Y2RuAg (space group Fm-3m)
functional: r2SCAN meta-GGA
DOS at E$_{F}$: 0.54 per eV per atom